DFT results

With MACE-MPA-0 (machine-learned potential), we obtain for RhNi4 (110) [#139] (3.6 Å film) a γ_surf of 2.08 J m⁻².
Calculations on Ag2CrO2 (10-10) [#164] (10.1 Å film) with MS-B86bl yield a net magnetic moment μ of 0.54 μB/atom.
With WC, we obtain for CuIn5 [#140] a density of states within about 0.4 eV of the Fermi energy of 0.370 states/eV per atom.
Calculations on La2Pd5PtGa [#8] with rMS-RPBEl (remark: doubtful: it includes the strain energy of another functional's geometry) yield a ΔE_mix vs. C2/m La2Pt6Ga and C2/m La2Pd6Ga of -7.567 meV atom⁻¹.
With SG4, we obtain for Zr2Ti3N5 [Immm] (remark: doubtful: it includes the strain energy of another functional's geometry) a formation energy from the elements of -1.80 eV atom⁻¹.
Calculations on Ti2NbSb (110) [#123] (9.7 Å film) with r²SCAN yield a work function of 4.27 eV.
Calculations on SrCaMg2Zn2Ge4 [#21] with PBEsol yield a density of states within about 0.4 eV of the Fermi energy of 0.339 states/eV per atom and a ΔE_mix vs. I-4m2 SrMgZnGe2 and I-4m2 CaMgZnGe2 of 2.981 meV atom⁻¹.
With r²SCAN+rVV10, we obtain for a two-dimensional crystal of Hf2Zr3S7Se3 [#8] (2 layers) a CBM depth below vacuum of 5.21 eV.